CsF₃In (Fm3̄m, cubic) was studied in PBEsol, where its magnetization M equals 0.0 μB/atom.
Within HSE06, Bi₆O₁₃Sr₄ (Amm2, orthorhombic) is found to have a magnetization M of 0.0 μB/atom.
Ag3Ni2O6 (P63/mcm) was studied in r2SCAN, where its magnetization M equals 0.1 μB/atom.
AgNi₂O₄ (P2/m, monoclinic) was studied in r2SCAN (remark: the magnetic order is undecided), where its magnetization M equals 0.1 μB/atom.